Simulation summary

1. nickel monoaluminide (space group Cmmm), with -2% equibiaxial strain applied parallel to (110): DFT-PBE lattice constant a 4.010 Å, lattice constant b 4.138 Å, lattice constant c 2.836 Å
2. Ru$_{2}$Cl$_{3}$Br$_{3}$ (space group Amm2), Pb$_\text{Ru}$, sublattice concentration 1/8: rVV10 lattice constant a 6.169 Å, lattice constant b 10.79 Å, lattice constant c 6.231 Å, mean distance from the doped site to its 6 nearest neighbours 2.910 Å, change in volume per atom 5.182 %
3. MnP-type PdGe (space group Pnma), neutral N interstitial, 32-atom cell: DFT-PBEsol density of states within about 0.4 eV of the Fermi level 0.282 states/eV per atom
4. LaScSb (space group I4/mmm), Sb$_\text{Sc}^{0}$, 30-atom host supercell: DFT (r2SCAN) density of states within about 0.4 eV of the Fermi level 1.042 states/eV per atom
5. TaW (space group Cmmm): DFT-PBE (remark: doubtful: it includes the strain energy of another functional's geometry) formation energy -0.05 eV/atom
6. arsenic(III) selenide (space group C2/m), sheet, thickness of 2 layers: r2SCAN+D3(BJ) cleavage energy 0.41 J/m2
7. MgCdZn$_{2}$O$_{4}$ (space group Pm): SevenNet-0 (machine-learned potential) bulk modulus 116 GPa
8. Sc$_{2}$BC$_{2}$, (110) film, approx. thickness 9 Å, Li instead of the outermost Sc: vdW-DF-C09 work function 4.77 eV